Relaxed structures from a DFT study of Re on Pt's site at the top of the slip by 1/6[11-2] on (111) in Pt (Fm-3m)

They can include metastable forms and reference structures, such as a clean host or a free molecule. Learned potentials proposed many of the starting structures, and made any amorphous part.

A guest at one site (Pt119Re), relaxed in r2SCAN with the slip held:
120
Lattice="8.3613 -4.8274 0 0 9.6548 0 -0.1672 1.5126 22.8473" pbc="T T T"
Pt 5.574 -1.608 1.091
Pt 1.396 0.805 1.102
Pt 4.179 0.805 1.104
Pt 6.967 0.805 1.093
Pt 0.005 3.216 1.094
Pt 2.787 3.216 1.108
Pt 5.569 3.215 1.095
Pt 1.394 5.631 1.092
Pt 4.18 5.63 1.093
Pt 6.968 5.632 1.091
Pt 0 8.048 1.09
Pt 2.787 8.051 1.089
Pt 4.181 -0.804 3.38
Pt 6.97 -0.805 3.36
Pt 0.003 1.608 3.38
Pt 2.788 1.608 3.4
Pt 5.572 1.608 3.384
Pt 1.395 4.022 3.383
Pt 4.178 4.021 3.385
Pt 6.965 4.023 3.359
Pt -0.001 6.438 3.361
Pt 2.787 6.438 3.359
Pt 5.574 6.436 3.361
Pt 1.394 8.852 3.378
Pt 6.955 -2.4 5.634
Pt 6.98 2.428 5.637
Pt -0.018 4.833 5.636
Pt 5.591 4.831 5.638
Pt 1.399 7.224 5.633
Pt 4.176 7.223 5.635
Pt 2.788 -0.005 5.675
Pt 5.555 0.012 5.664
Pt 1.39 2.416 5.678
Pt 4.184 2.415 5.682
Pt 2.787 4.803 5.665
Pt 0.019 9.667 5.659
Pt 5.551 -1.605 7.91
Pt 6.949 0.825 7.915
Pt -0.034 3.239 7.904
Pt 5.606 3.237 7.915
Pt 1.386 5.609 7.91
Pt 4.19 5.605 7.915
Pt 6.984 5.649 7.909
Pt 0.023 8.05 7.907
Pt 2.788 8.006 7.903
Pt 1.421 0.821 7.982
Pt 4.153 0.825 7.988
Pt 2.79 3.186 7.99
Pt 4.162 -0.777 10.205
Pt 6.963 -0.79 10.205
Pt 0.035 1.625 10.205
Re 2.757 1.593 10.219
Pt 5.529 1.618 10.227
Pt 1.407 3.992 10.209
Pt 4.164 3.977 10.229
Pt 6.98 4.029 10.204
Pt 0.007 6.441 10.196
Pt 2.797 6.426 10.204
Pt 5.579 6.44 10.196
Pt 1.426 8.873 10.202
Pt 5.387 -1.71 12.535
Pt 8.17 -1.706 12.547
Pt 1.254 0.722 12.491
Pt 4.007 0.727 12.476
Pt 6.798 0.706 12.546
Pt 2.634 3.108 12.478
Pt 8.201 3.12 12.534
Pt 1.212 5.52 12.537
Pt 4.011 5.537 12.546
Pt 6.804 5.542 12.535
Pt 2.608 7.928 12.545
Pt 5.435 3.139 12.563
Pt 8.202 -3.32 14.828
Pt 4.014 -0.894 14.825
Pt 6.804 -0.907 14.846
Pt 2.624 1.514 14.825
Pt 5.402 1.507 14.833
Pt 8.193 1.512 14.845
Pt 1.232 3.923 14.829
Pt 4.006 3.926 14.835
Pt 6.798 3.925 14.849
Pt 2.616 6.346 14.846
Pt 5.407 6.339 14.845
Pt 1.225 8.762 14.827
Pt 6.801 -2.512 17.114
Pt 2.621 -0.098 17.099
Pt 5.405 -0.098 17.104
Pt 8.192 -0.095 17.118
Pt 1.226 2.32 17.103
Pt 4.014 2.319 17.106
Pt 6.801 2.317 17.118
Pt 2.618 4.73 17.109
Pt 5.408 4.731 17.12
Pt 8.197 4.732 17.104
Pt 1.225 7.145 17.113
Pt 4.014 7.142 17.116
Pt 5.406 -1.705 19.385
Pt 8.195 -1.706 19.386
Pt 1.229 0.709 19.378
Pt 4.011 0.708 19.379
Pt 6.797 0.709 19.388
Pt 2.619 3.122 19.388
Pt 5.406 3.121 19.388
Pt 8.196 3.124 19.386
Pt 1.227 5.534 19.389
Pt 4.013 5.532 19.391
Pt 6.804 5.536 19.387
Pt 2.62 7.949 19.382
Pt 8.195 -3.315 21.662
Pt 4.013 -0.901 21.659
Pt 6.801 -0.902 21.661
Pt 2.62 1.512 21.664
Pt 5.406 1.513 21.663
Pt 8.194 1.514 21.663
Pt 1.227 3.926 21.669
Pt 4.013 3.926 21.67
Pt 6.8 3.926 21.663
Pt 2.619 6.339 21.666
Pt 5.407 6.34 21.663
Pt 1.227 8.754 21.658

A guest at one site (Pt119Re), relaxed in r2SCAN with the slip held:
120
Lattice="8.3613 -4.8274 0 0 9.6548 0 -0.1672 1.5126 22.8473" pbc="T T T"
Pt 5.578 -1.611 1.082
Pt 1.394 0.803 1.118
Pt 4.178 0.803 1.103
Pt 6.967 0.805 1.087
Pt 0.003 3.217 1.105
Pt 2.784 3.217 1.105
Pt 5.57 3.216 1.083
Pt 1.394 5.636 1.081
Pt 4.181 5.633 1.088
Pt 6.97 5.631 1.103
Pt -0.001 8.048 1.101
Pt 2.788 8.048 1.101
Pt 4.168 -0.798 3.383
Pt 6.952 -0.799 3.364
Pt -0.003 1.611 3.4
Pt 2.792 1.611 3.401
Pt 5.585 1.62 3.364
Pt 1.393 4.008 3.385
Pt 4.196 4.028 3.364
Pt 6.981 4.031 3.383
Pt 0.003 6.422 3.362
Pt 2.783 6.421 3.362
Pt 5.563 6.447 3.363
Pt 1.394 8.845 3.399
Pt 6.932 -2.394 5.635
Pt 5.552 0.021 5.646
Pt 4.217 2.434 5.635
Pt 6.997 2.422 5.645
Pt -0.01 4.8 5.644
Pt 2.796 4.798 5.646
Pt 5.597 4.848 5.646
Pt 1.394 7.201 5.633
Pt 4.152 7.246 5.645
Pt 2.758 0.017 5.699
Pt 1.393 2.381 5.701
Pt 0.031 9.674 5.699
Pt 5.565 -1.605 7.904
Re 1.398 0.805 7.939
Pt 4.135 0.809 7.914
Pt 6.968 0.803 7.897
Pt 0.018 3.176 7.915
Pt 2.768 3.178 7.915
Pt 5.583 3.223 7.905
Pt 1.393 5.622 7.902
Pt 4.18 5.632 7.897
Pt 7.014 5.637 7.914
Pt 0.026 8.083 7.913
Pt 2.76 8.082 7.913
Pt 4.214 -0.822 10.218
Pt 6.992 -0.813 10.194
Pt 0.018 1.593 10.173
Pt 2.775 1.604 10.171
Pt 5.566 1.589 10.192
Pt 4.16 4.025 10.193
Pt 6.93 4.001 10.222
Pt 1.396 4.062 10.219
Pt 5.584 6.42 10.194
Pt -0.009 6.452 10.194
Pt 2.793 6.461 10.193
Pt 1.387 8.876 10.169
Pt 5.406 -1.704 12.547
Pt 8.193 -1.705 12.542
Pt 1.222 0.706 12.54
Pt 4.009 0.71 12.535
Pt 6.802 0.708 12.535
Pt 2.62 3.118 12.538
Pt 5.408 3.122 12.536
Pt 8.199 3.12 12.541
Pt 1.228 5.534 12.55
Pt 4.013 5.536 12.535
Pt 6.801 5.539 12.542
Pt 2.621 7.949 12.537
Pt 8.195 -3.314 14.843
Pt 4.011 -0.898 14.844
Pt 6.799 -0.9 14.847
Pt 2.619 1.513 14.841
Pt 5.405 1.514 14.838
Pt 8.194 1.51 14.843
Pt 1.227 3.923 14.849
Pt 4.014 3.926 14.84
Pt 6.802 3.927 14.84
Pt 2.621 6.338 14.845
Pt 5.408 6.342 14.843
Pt 1.227 8.751 14.84
Pt 6.801 -2.51 17.117
Pt 2.619 -0.096 17.11
Pt 5.407 -0.097 17.113
Pt 8.194 -0.095 17.118
Pt 1.226 2.318 17.118
Pt 4.013 2.317 17.113
Pt 6.799 2.316 17.109
Pt 2.621 4.731 17.116
Pt 5.407 4.729 17.111
Pt 8.194 4.731 17.11
Pt 1.226 7.144 17.113
Pt 4.015 7.143 17.113
Pt 5.407 -1.706 19.387
Pt 8.194 -1.705 19.393
Pt 1.226 0.709 19.388
Pt 4.013 0.708 19.386
Pt 6.8 0.709 19.386
Pt 2.62 3.122 19.392
Pt 5.407 3.121 19.385
Pt 8.194 3.122 19.383
Pt 1.227 5.535 19.39
Pt 4.014 5.536 19.386
Pt 6.8 5.535 19.387
Pt 2.62 7.949 19.383
Pt 8.195 -3.314 21.672
Pt 4.012 -0.901 21.66
Pt 6.804 -0.903 21.664
Pt 2.619 1.513 21.671
Pt 5.406 1.513 21.662
Pt 8.194 1.512 21.662
Pt 1.227 3.925 21.674
Pt 4.01 3.925 21.663
Pt 6.802 3.927 21.66
Pt 2.62 6.339 21.663
Pt 5.408 6.34 21.663
Pt 1.226 8.758 21.66

A guest at one site (Pt119Re), relaxed in r2SCAN with the slip held:
120
Lattice="8.3613 -4.8274 0 0 9.6548 0 -0.1672 1.5126 22.8473" pbc="T T T"
Pt 5.564 -1.601 1.089
Pt 1.393 0.8 1.116
Pt 4.172 0.81 1.106
Pt 6.956 0.809 1.089
Pt -0.003 3.22 1.118
Pt 2.791 3.22 1.118
Pt 5.584 3.226 1.089
Pt 1.394 5.622 1.108
Pt 4.192 5.637 1.089
Pt 6.976 5.637 1.107
Pt 0.001 8.033 1.089
Pt 2.785 8.033 1.088
Pt 4.158 -0.799 3.377
Pt 6.937 -0.787 3.36
Pt 0.028 1.624 3.417
Pt 2.76 1.624 3.416
Pt 5.557 1.627 3.376
Pt 1.394 3.992 3.418
Pt 4.212 4.041 3.362
Pt 6.99 4.029 3.377
Pt -0.008 6.414 3.377
Pt 2.794 6.414 3.377
Pt 5.591 6.454 3.377
Pt 1.393 8.813 3.361
Pt 7.014 -2.413 5.642
Pt 2.764 0.039 5.64
Pt 5.574 0.001 5.64
Pt 4.134 2.414 5.642
Pt 6.967 2.414 5.642
Pt 0.022 4.787 5.642
Pt 2.765 4.788 5.643
Pt 5.575 4.829 5.641
Pt 1.393 7.239 5.641
Pt 4.181 7.242 5.642
Pt 0.023 9.693 5.641
Re 1.393 2.414 5.651
Pt 5.59 -1.625 7.9
Pt 1.396 0.833 7.865
Pt 4.212 0.787 7.917
Pt 6.989 0.8 7.901
Pt 0.027 3.205 7.868
Pt 2.762 3.203 7.869
Pt 5.558 3.202 7.901
Pt 4.158 5.627 7.903
Pt 6.937 5.615 7.917
Pt 1.392 5.667 7.918
Pt -0.007 8.066 7.9
Pt 2.794 8.065 7.9
Pt 4.178 -0.809 10.212
Pt 6.963 -0.809 10.195
Pt -0.001 1.609 10.185
Pt 2.793 1.61 10.186
Pt 5.578 1.605 10.215
Pt 1.397 4.028 10.189
Pt 4.191 4.029 10.195
Pt 6.968 4.018 10.213
Pt -0.004 6.437 10.214
Pt 2.786 6.441 10.215
Pt 5.571 6.437 10.214
Pt 1.387 8.85 10.193
Pt 5.405 -1.703 12.55
Pt 8.192 -1.705 12.534
Pt 1.227 0.705 12.533
Pt 4.01 0.713 12.54
Pt 2.617 3.12 12.534
Pt 5.406 3.125 12.547
Pt 1.227 5.531 12.545
Pt 4.014 5.533 12.549
Pt 6.804 5.538 12.543
Pt 6.801 0.712 12.552
Pt 8.195 3.12 12.55
Pt 2.624 7.947 12.551
Pt 8.195 -3.315 14.84
Pt 4.016 -0.899 14.847
Pt 6.805 -0.903 14.845
Pt 2.619 1.512 14.84
Pt 5.408 1.51 14.847
Pt 1.226 3.926 14.845
Pt 4.009 3.924 14.845
Pt 6.798 3.927 14.845
Pt 2.618 6.341 14.85
Pt 5.406 6.338 14.846
Pt 1.227 8.757 14.843
Pt 8.197 1.514 14.85
Pt 6.801 -2.511 17.114
Pt 2.62 -0.096 17.112
Pt 5.408 -0.098 17.115
Pt 8.194 -0.096 17.119
Pt 1.226 2.318 17.114
Pt 4.013 2.316 17.114
Pt 6.801 2.317 17.115
Pt 2.62 4.731 17.118
Pt 5.406 4.73 17.114
Pt 8.193 4.731 17.112
Pt 1.226 7.146 17.117
Pt 4.014 7.144 17.115
Pt 5.408 -1.705 19.387
Pt 8.195 -1.705 19.394
Pt 1.226 0.713 19.384
Pt 4.012 0.708 19.385
Pt 6.803 0.706 19.388
Pt 2.619 3.122 19.394
Pt 5.406 3.122 19.387
Pt 8.194 3.121 19.387
Pt 1.226 5.534 19.396
Pt 4.011 5.534 19.388
Pt 6.802 5.535 19.385
Pt 2.62 7.948 19.386
Pt 8.192 -3.312 21.671
Pt 4.013 -0.901 21.659
Pt 6.802 -0.903 21.672
Pt 2.622 1.515 21.671
Pt 5.412 1.51 21.653
Pt 8.197 1.512 21.673
Pt 1.226 3.926 21.683
Pt 4.012 3.924 21.672
Pt 6.801 3.927 21.659
Pt 2.616 6.34 21.673
Pt 5.402 6.337 21.653
Pt 1.226 8.759 21.652

A guest at one site (Pt119Re), relaxed in r2SCAN with the slip held:
120
Lattice="8.3613 -4.8274 0 0 9.6548 0 -0.1672 1.5126 22.8473" pbc="T T T"
Pt 5.551 -1.604 1.1
Pt 8.329 -1.591 1.085
Pt 1.42 0.82 1.14
Pt 4.154 0.82 1.139
Pt 6.951 0.822 1.1
Pt 2.787 3.189 1.141
Pt 5.607 3.237 1.085
Pt 1.386 5.609 1.101
Pt 4.188 5.609 1.101
Pt 6.984 5.649 1.101
Pt 2.787 8.008 1.084
Pt 0.023 8.051 1.1
Pt 4.159 -0.766 3.366
Pt 6.969 -0.805 3.369
Pt 0.045 1.609 3.368
Re 2.787 1.608 3.366
Pt 5.529 1.609 3.367
Pt 1.417 3.985 3.37
Pt 4.157 3.985 3.369
Pt 6.966 4.022 3.37
Pt -0.001 6.437 3.369
Pt 2.787 6.438 3.37
Pt 5.575 6.437 3.369
Pt 1.415 8.889 3.367
Pt 6.987 -2.432 5.635
Pt 2.787 0.03 5.59
Pt 5.607 -0.018 5.649
Pt 1.422 2.397 5.591
Pt 4.153 2.398 5.591
Pt 6.949 2.395 5.635
Pt 0.025 4.822 5.635
Pt 5.549 4.822 5.636
Pt 1.385 7.265 5.635
Pt 4.189 7.265 5.634
Pt -0.033 9.636 5.649
Pt 2.787 4.866 5.651
Pt 5.59 -1.615 7.914
Pt 1.389 0.801 7.883
Pt 4.185 0.802 7.883
Pt 6.979 0.795 7.915
Pt 0.014 3.212 7.897
Pt 2.787 3.224 7.885
Pt 5.56 3.211 7.897
Pt 1.396 5.648 7.916
Pt 4.178 5.647 7.916
Pt 6.956 5.622 7.916
Pt -0.016 8.04 7.914
Pt 2.788 8.059 7.894
Pt 4.173 -0.808 10.199
Pt 6.952 -0.798 10.222
Pt 0.003 1.617 10.2
Pt 2.788 1.61 10.184
Pt 5.573 1.617 10.2
Pt 1.387 4.018 10.203
Pt 4.188 4.019 10.203
Pt 6.984 4.032 10.221
Pt 0 6.436 10.215
Pt 2.785 6.42 10.223
Pt 5.574 6.436 10.215
Pt 1.401 8.848 10.198
Pt 5.404 -1.703 12.547
Pt 8.194 -1.706 12.547
Pt 1.227 0.708 12.537
Pt 4.013 0.709 12.536
Pt 2.621 3.119 12.541
Pt 5.407 3.122 12.547
Pt 8.196 3.123 12.549
Pt 2.619 7.948 12.546
Pt 6.799 0.711 12.55
Pt 1.226 5.532 12.551
Pt 4.014 5.532 12.554
Pt 6.8 5.539 12.551
Pt 8.196 -3.316 14.846
Pt 4.014 -0.9 14.843
Pt 6.802 -0.902 14.846
Pt 2.62 1.513 14.844
Pt 5.405 1.512 14.846
Pt 8.194 1.513 14.849
Pt 1.227 3.925 14.85
Pt 4.012 3.926 14.85
Pt 6.799 3.926 14.847
Pt 2.619 6.342 14.85
Pt 5.407 6.341 14.849
Pt 1.226 8.755 14.843
Pt 6.802 -2.51 17.115
Pt 2.62 -0.091 17.112
Pt 5.406 -0.097 17.113
Pt 8.198 -0.099 17.116
Pt 1.228 2.318 17.122
Pt 4.013 2.318 17.122
Pt 6.799 2.317 17.115
Pt 2.62 4.73 17.123
Pt 5.403 4.729 17.116
Pt 8.195 4.731 17.113
Pt 1.226 7.144 17.115
Pt 4.014 7.144 17.115
Pt 5.407 -1.706 19.383
Pt 8.196 -1.708 19.397
Pt 1.225 0.711 19.395
Pt 4.015 0.711 19.395
Pt 6.804 0.706 19.377
Pt 2.62 3.122 19.408
Pt 5.406 3.12 19.397
Pt 8.194 3.122 19.384
Pt 1.229 5.535 19.398
Pt 4.01 5.535 19.398
Pt 6.797 5.533 19.378
Pt 2.62 7.954 19.376
Pt 4.011 -0.915 21.658
Pt 6.79 -0.892 21.659
Pt -0.157 1.519 21.677
Pt 2.62 1.506 21.687
Pt 5.397 1.518 21.677
Pt 8.181 1.518 21.659
Pt 1.223 3.928 21.689
Pt 4.017 3.928 21.689
Pt 6.811 3.936 21.659
Pt 2.62 6.328 21.678
Pt 5.42 6.346 21.659
Pt 1.228 8.74 21.658

A guest at one site (Pt119Re), relaxed in r2SCAN with the slip held:
120
Lattice="8.3613 -4.8274 0 0 9.6548 0 -0.1672 1.5126 22.8473" pbc="T T T"
Pt 5.575 -1.61 1.093
Re 1.394 0.807 1.092
Pt 4.135 0.804 1.092
Pt 6.967 0.805 1.093
Pt 0.022 3.179 1.094
Pt 2.765 3.18 1.094
Pt 5.574 3.218 1.093
Pt 1.393 5.632 1.094
Pt 4.181 5.632 1.093
Pt 7.013 5.631 1.093
Pt 0.022 8.084 1.091
Pt 2.764 8.084 1.091
Pt 0.027 1.593 3.319
Pt 2.76 1.593 3.319
Pt 1.393 8.88 3.318
Pt 4.213 -0.823 3.377
Pt 6.992 -0.81 3.361
Pt 5.557 1.591 3.361
Pt 4.156 4.018 3.361
Pt 6.935 4.004 3.377
Pt 1.394 4.061 3.377
Pt 5.592 6.419 3.361
Pt -0.008 6.46 3.361
Pt 2.796 6.461 3.361
Pt 6.98 -2.42 5.627
Pt 2.79 -0.002 5.615
Pt 5.585 -0.009 5.645
Pt 1.393 2.418 5.617
Pt 4.168 2.407 5.626
Pt 6.953 2.409 5.646
Pt 0.002 4.842 5.646
Pt 2.785 4.842 5.646
Pt 5.563 4.819 5.645
Pt 4.196 7.236 5.646
Pt 1.393 7.254 5.626
Pt -0.004 9.652 5.615
Pt 5.571 -1.607 7.92
Pt 1.394 0.805 7.89
Pt 4.178 0.807 7.9
Pt 6.967 0.804 7.914
Pt -0.001 3.216 7.903
Pt 2.788 3.216 7.902
Pt 5.577 3.221 7.919
Pt 1.393 5.627 7.92
Pt 4.181 5.632 7.914
Pt 6.971 5.634 7.902
Pt 0.003 8.045 7.9
Pt 2.784 8.046 7.9
Pt 4.176 -0.801 10.209
Pt 6.966 -0.806 10.212
Pt 0 1.609 10.206
Pt 2.788 1.61 10.204
Pt 5.576 1.61 10.209
Pt 1.395 4.018 10.214
Pt 4.183 4.022 10.211
Pt 6.972 4.025 10.209
Pt 0.001 6.434 10.21
Pt 2.785 6.435 10.209
Pt 5.573 6.438 10.21
Pt 1.393 8.852 10.202
Pt 5.409 -1.706 12.548
Pt 1.226 0.707 12.547
Pt 4.015 0.707 12.545
Pt 6.802 0.709 12.548
Pt 5.406 3.121 12.547
Pt 8.194 3.122 12.544
Pt 4.013 5.536 12.548
Pt 6.799 5.534 12.547
Pt 2.621 7.95 12.543
Pt 8.195 -1.706 12.551
Pt 2.619 3.121 12.551
Pt 1.227 5.537 12.551
Pt 4.013 -0.901 14.845
Pt 6.805 -0.903 14.847
Pt 5.405 1.513 14.846
Pt 8.194 1.513 14.847
Pt 4.009 3.924 14.846
Pt 6.801 3.926 14.845
Pt 2.62 6.34 14.846
Pt 5.409 6.34 14.847
Pt 1.227 8.758 14.845
Pt 8.196 -3.315 14.854
Pt 2.618 1.512 14.854
Pt 1.226 3.925 14.856
Pt 6.802 -2.513 17.125
Pt 2.621 -0.094 17.124
Pt 5.41 -0.1 17.105
Pt 8.197 -0.097 17.125
Pt 1.226 2.318 17.136
Pt 4.012 2.315 17.124
Pt 6.8 2.317 17.111
Pt 2.617 4.731 17.125
Pt 5.404 4.728 17.105
Pt 8.193 4.734 17.124
Pt 1.226 7.15 17.105
Pt 4.014 7.144 17.111
Pt 5.396 -1.697 19.384
Pt 8.19 -1.704 19.413
Pt 1.226 0.703 19.412
Pt 4.003 0.714 19.402
Pt 6.787 0.713 19.383
Pt 2.624 3.124 19.413
Pt 5.417 3.13 19.383
Pt 8.196 3.108 19.383
Pt 1.226 5.523 19.403
Pt 4.027 5.541 19.383
Pt 6.811 5.541 19.402
Pt 2.618 7.936 19.383
Pt 3.991 -0.895 21.671
Pt 6.769 -0.882 21.655
Pt -0.141 1.527 21.712
Pt 2.593 1.527 21.711
Pt 5.391 1.531 21.672
Pt 8.187 1.489 21.671
Pt 1.226 3.896 21.713
Pt 4.045 3.945 21.655
Pt 6.823 3.932 21.671
Pt 2.627 6.317 21.671
Pt 5.423 6.358 21.672
Pt 1.226 8.715 21.655
